Computed values

Compound  Symmetry  Case  Theory  Remark  Result
gas-phase ion-pair dissociation e⁻ + SnH$_{2}$(PH$_{3}$) → SnH(PH$_{3}$)⁺ + H⁻ + e⁻  -  -  PBE0-D3(BJ)//ωB97X-D3(BJ)  not checked against measurements  thermochemical threshold energy at 0 K 8.43 eV
amorphous mixed oxide of indium, gallium and zinc in the atomic proportions 4:1:1  -  metal atom (of those within 4 Å) whose 1s level changes most at interstitial H (charge +1)  DFT (r2SCAN)  such values missed their lab check, which had only other elements; a learned potential made the glass; some sites aren't minima in HSE06; some sites include a lasting rearrangement of the glass  size of the quadrupole coupling C_Q of ¹¹⁵In (mean over 13 sites where that is In) 203 MHz; size of the quadrupole coupling C_Q of ¹¹⁵In (lowest of 13 sites where that is In) 79 MHz; size of the quadrupole coupling C_Q of ¹¹⁵In (highest of 13 sites where that is In) 321 MHz; scatter (1σ) of the size of the quadrupole coupling C_Q of ¹¹⁵In (over 13 sites where that is In) 80 MHz; size of the quadrupole coupling C_Q of ¹¹⁵In (mean over the 6 sites where it's bonded to 5 O) 237 MHz; size of the quadrupole coupling C_Q of ¹¹⁵In (mean over the 7 sites where it's bonded to 6 O) 174 MHz
α-alumina  R$\bar{3}$c, #167  hafnium dopant on an aluminum site, charge -1  DFT (r2SCAN)  such values missed their lab check  initial-state O 1s binding-energy shift from the perfect crystal (mean over 3 atoms 2.0 Å from the defect's centre) -0.18 eV; initial-state O 1s binding-energy shift from the perfect crystal (mean over 3 atoms 2.2 Å from the defect's centre) -0.30 eV; initial-state O 1s binding-energy shift from the perfect crystal (mean over 3 atoms 3.2 Å from the defect's centre) -0.11 eV; initial-state O 1s binding-energy shift from the perfect crystal (mean over 3 atoms 5.2 Å from the defect's centre) -1.22 eV
the reaction Sc(acac)* + H* → Sc* + Hacac* on Al/Sc-terminated Al3Sc(111)  -  Hacac: acetylacetone (enol), acac: acetylacetonate  optB88-vdW//rev-vdW-DF2  the same calculation in rev-vdW-DF2 missed its lab check; the saddle is only one stage's, and another may be higher; the barrier may be too low, as DFT didn't follow the whole path; DFT didn't follow the whole path  activation barrier from the separately adsorbed reactants 3.65 eV
monoclinic ZrO2  P21/c  interstitial W, with the pure elements as reservoirs  hybrid DFT (HSE06)  a lower state may be missing; a hybrid suits this metal reservoir poorly; not checked against measurements  formation energy with Fermi level at valence band top (charge +1) 2.44 eV; formation energy with Fermi level at valence band top (charge 0) 6.72 eV
gas-phase dissociation iBu⁺ (rearranged) → Me2C=CH2⁺ + H  -  parent molecule: isobutyl radical  ωB97M-V//ωB97X-D3(BJ)  not checked against measurements  dissociation energy at 0 K 3.82 eV
methylated amorphous SiO2 (a model of SiOCH), with 2.8 Si-CH3 and 1.4 OH per nm²  -  reaction OH* + tBuCOOH → O2CtBu* + H2O (tBuCOOH = pivalic acid), 1.45 nm² cell  ωB97M-V//r2SCAN+rVV10  r2SCAN+rVV10 missed its lab check on barriers; one patch of a glass that a learned potential made; the slab may have a lower form  activation barrier (from the adsorbed state) 1.01 eV; transition-state energy (relative to the separated reactants) 0.09 eV
a shorted capacitor of tetragonal (P4mm) PbTiO3 (001) between TiN(001) electrodes  -  17 cation planes thick, ending in TiO2, rock-salt TiN strained to fit the film, abrupt single-domain model  spin-polarized r2SCAN+rVV10 on geometries relaxed without spin  the same calculation in r2SCAN+rVV10 missed its lab check; the electrode is strained by up to 8.1%; sensitive to the k-mesh; carriers spilled into the film in r2SCAN+rVV10, so barriers and fields reflect a pinned band edge, not the interface; includes any change in the interface's bonding  change in the electron barrier on polarization switching (pointing away from the electrode minus toward it) 0.39 eV
HfO$_{2}$($\bar{1}$11) (monoclinic, hydroxylated, terminal OH 2.3/nm², bridging OH 2.3/nm²)  -  gain peak (mostly the O-H stretch of hydrogen-bonded OH bonded to two Hf) in the infrared difference spectrum (after less before, reacting groups only, field normal to the surface, 20 cm-1 line width) of the step O-H* + O-HfCl3* → (O)2HfCl2* + HCl (earlier: HfCl4 binds at O-H and loses Cl as HCl), 1.3 nm² cell  r2SCAN+rVV10  not checked against measurements; the product may have lower forms  infrared intensity gained (per cell, as that of one line of the same height) 27 km/mol
Ru(0001) with one hcp-bound O atom per four top-layer Ru atoms (2×2 periodicity)  -  N atom (bonded to 2 C and Si) of intact adsorbed SiMe3(NEt2), coverage 0.99 per nm²  r2SCAN on r2SCAN+rVV10 geometries  the hole is probably overscreened in this small cell  Bader charge of N (with the core hole, counting its charge) -1.33 e; adsorbate's gain of Bader electrons with the core hole (which overstates the charge transfer) 0.31
diamond cubic Si  Fd-3m  Ge on Si's site next to a vacancy of Si, in its lowest form at each charge  hybrid DFT (HSE06)  the spin is unsure; a charge isn't stable at this strain  transition level above the valence band top at -2% biaxial strain in the (001) plane in the most favourable orientation (0/-1) 0.921 eV
beta-Si3N4  P63/m  As on N's site, charge -1, spin 1/2, on the N site with 3 Si at a mean 1.74 Å, about C1 symmetry, nucleus: As with 3 Si at 2.15 to 2.25 Å, part of the defect, 2.25 Å from the atom with the most spin  hybrid DFT (HSE06)  this charge is never the stable one  quadrupole coupling eQVzz/h of ⁷⁵As 48.5 MHz; field-gradient asymmetry η 0.88; net spin on the atom (in its Voronoi cell) 0.005 electrons; net p spin on the atom (in its PAW sphere) 0.002 electrons
a Si vacancy near the interface of SiO2 on Si(001) (model 3)  -  3.3 Å into the Si from interface 2, at a site bonded to 4 Si  hybrid DFT (HSE06)  one site in one model; one charge is only metastable; a nearby site is lower; a lower state of another sort isn't counted; includes a wider rearrangement of the stack; the defect moves or rebonds away from this site; this method missed its lab check  transition level above valence band of Si (0/-1) 1.23 eV; transition level below conduction band of Si (0/-1) -0.10 eV; transition level above valence band of amorphous SiO2 (0/-1) 5.38 eV; transition level below conduction band of amorphous SiO2 (0/-1) 2.09 eV
OH-terminated amorphous InGaZnO$_{4}$ (6.9 OH nm⁻²)  -  F atom (bonded to C; one of 6 alike) of intact adsorbed hexafluoroacetylacetone (enol), coverage 0.86 per nm²  HSE06 ΔSCF on r2SCAN+rVV10 geometries  not checked against measurements; one small patch, and a learned potential made the glass; the surface is metastable, as it has a lower form; at best metastable, as a reacted form is lower; a bond of the surface opens  core-level F 1s binding-energy shift (relative to F bonded to C in gaseous Hhfac, 1.35 Å from its heavy neighbour) -1.27 eV
amorphous Ta$_{2}$O$_{5}$ surface with an OH density of 4.7 nm⁻²  -  full inhibitor layer of trimethoxy(propyl)silane (bound by Si(nPr)(OMe)3 + H* → SiC5H13O2* + CH4O), 1.27 nm² cell, 1.6 molecules per nm²  r2SCAN+rVV10  one patch of a glass that a learned potential made; the slab has a lower form  mean length of the Si-O bonds to the surface 1.62 Å; mean Bader charge of a molecule's largest adsorbed fragment 0.87 e; change in the cell's dipole moment from the uninhibited surface (positive if its positive end points outward) -0.06 e Å
antipolar o-HfO$_{2}$ (Pbca) with 12.5% Y cation substitution compensated by 3.12% vacancies on the O sublattice  -  stress-free, one quasi-random Hf28Y4O62 cell  DFT (PBEsol)  not checked against measurements  energy relative to the polar Pca21 phase -3.0 meV per formula unit
cubic gallium phosphide  -  interstitial hydrogen atom, charge 0, spin 1/2, about C3v symmetry, nucleus: H with 1 P at 1.50 Å, part of the defect, 4.13 Å from the atom with the most spin  r2SCAN on HSE06 geometries  this charge is never the stable one  isotropic ¹H hyperfine coupling a 428 MHz; axial ¹H hyperfine coupling b (A∥ = a + 2b) 0.94 MHz; net spin on the atom (in its Voronoi cell) 0.199 electrons
SiF4 adsorbed on Co/Si-terminated CoSi(100)  -  -  r2SCAN+rVV10//rev-vdW-DF2  the same calculation in rev-vdW-DF2 missed its lab check; the slab's lower magnetic state isn't used  adsorption energy (negative if bound) -0.33 eV; formation energy (against HF(g), SiH4(g) and H2(g)) -5.86 eV
lone gold (Au) atom on free-standing pristine monolayer h-BN, lattice stretched 4% in both in-plane directions  -  where it lands  r2SCAN+rVV10  -  Bader charge of Au -0.12 e; Hirshfeld moment of Au 0.80 μB; net spin moment 1 μB; shortest Au-N distance 2.35 Å
hydroxylated MgO(111), with 13.1 bridging OH per nm²  -  surface Mg atom (bonded to 5 O, and to F of the adsorbate; 1.1 Å below the adsorbate-free surface's top heavy atom; one of 3 alike) beside reacted HF (split into F (on Mg) and H2O (with OH from the slab, with no bond to the surface)), coverage 1.09 per nm²  r2SCAN ΔSCF on r2SCAN+rVV10 geometries  its lab check passed, but had no case like this; other products may be lower  core-level Mg 2p3/2 binding-energy shift (relative to the substrate's own line) 0.30 eV; initial-state part of the Mg 2p3/2 shift (relative to the substrate's own line) 0.07 eV; final-state (screening) part of the Mg 2p3/2 shift (relative to the substrate's own line) 0.23 eV
isolated neutral Ag–In atom pair  -  lowest electronic state found, relative to the separate atoms  scalar-relativistic LDA  not checked against measurements  interaction energy (0.8 Å apart) 633.3 eV; interaction energy (0.9 Å apart) 397.9 eV; interaction energy (1 Å apart) 256.3 eV; interaction energy (1.1 Å apart) 167.1 eV; interaction energy (1.2 Å apart) 109.1 eV; interaction energy (1.3 Å apart) 70.57 eV
alpha-quartz germanium dioxide  -  interstitial tungsten atom  DD-RSH-CAM  the guest may have taken a host atom's site; this charge state isn't settled  distance from the W atom to its nearest neighbour, O (charge +6) 1.72 Å; distance from the W atom to its nearest neighbour, O (charge +3) 1.78 Å
an O vacancy near the interface of amorphous Al2O3 on ZnO(11-20)  -  0.5 Å into the amorphous Al2O3 from interface 1, total charge +2, reaction: H in the O vacancy + H on a nearby anion → the vacancy + H2  DFT (r2SCAN)  one path at one site in one model; not checked against measurements  forward barrier 0.74 eV
gas-phase ion-pair dissociation e⁻ + YFCl$_{2}$ → YCl$_{2}$⁺ + F⁻ + e⁻  -  -  ωB97M-V//ωB97X-D3(BJ)  not checked against measurements  thermochemical threshold energy at 0 K 10.06 eV
non-polar orthorhombic HfO$_{2}$ (space group Pbcn) co-doped with 6.25 cat.% Al and 6.25 cat.% Nb  -  stress-free, one quasi-random Hf28Al2Nb2O64 cell  DFT (PBEsol)  not checked against measurements  shortest edge of the pseudocubic cell 4.871 Å; middle edge of the pseudocubic cell 5.157 Å; longest edge of the pseudocubic cell 5.674 Å
clean, flat face-centered cubic Rh(511) surface  -  primitive surface cell  PBEsol + Boltzmann transport  the same calculation in r2SCAN missed its lab check  diffuseness 1 - p of electron scattering (share of drift momentum lost, 0 if specular) 0.755; added resistivity times thickness per surface of a thick film (averaged over current directions) 4.95 μΩ cm nm; added resistivity times thickness per surface of a thick film (current along [01-1]) 3.93 μΩ cm nm; added resistivity times thickness per surface of a thick film (current along [2-5-5]) 5.98 μΩ cm nm; diffuseness 1 - p of electron scattering (share of drift momentum lost, 0 if specular) (before relaxation) 0.727; added resistivity times thickness per surface of a thick film (if it were fully diffuse) 6.56 μΩ cm nm
gaseous CoOBr2⁺  -  quintet, rearranged, cation of: dibromooxocobalt  ωB97X-D3(BJ)  -  zero-point energy 0.107 eV
oxygen replacing one titanium atom 1.3 Å below the silicon-terminated (021) face of C49-TiSi$_{2}$  -  axes a < c < b, O relaxes off the site  RPBE on rescaled rev-vdW-DF2 geometries  the same calculation in rev-vdW-DF2 missed its lab check on pure metals; the real surface would probably be partly covered by its own adatoms  substitution energy (O taken from gaseous H2O minus H2, Ti returned to solid Ti) 2.07 eV; segregation energy (from the like site 4.5 Å deep, negative if this site is favored) -1.64 eV
CHCCH* dissociation into CHC* and CH* on Mo(321)  -  -  rev-vdW-DF2  not checked against measurements  reaction energy (each species adsorbed separately) -0.50 eV
a 6-atom Cu cluster on bare Si0.5Ge0.5(100), with buckled dimers (p(2×2))  -  lowest form found, unreacted with the surface  r2SCAN+rVV10  this method missed its lab check; an atom lies within the surface; rests on an intact structure that is metastable against reacting with the surface  energy to detach one atom as an isolated adatom 0.59 eV
zinc and titanium co-doped zinc blende AlN, 16.7 at.% Zn and 16.7 at.% Ti on the cation sublattice  -  stress-free, one quasi-random Al32Zn8Ti8N48 cell  HSE06 on r2SCAN+rVV10 geometries  not checked against measurements  energy relative to the wurtzite phase 27.4 meV per formula unit
clean Ge(001)-2x1  -  reaction SiHCl3(g) → SiCl3* + H* (dissociative adsorption) at neighbouring atoms of two dimers in one row (bare Ge and bare Ge), 2.56 nm² cell  rev-vdW-DF2//r2SCAN+rVV10  r2SCAN+rVV10 missed its lab check on barriers  activation barrier (from the adsorbed state) 0.42 eV; transition-state energy (relative to the separated reactants) 0.04 eV; reverse barrier 1.28 eV; overall barrier (largest rise from any state to a later one) 0.42 eV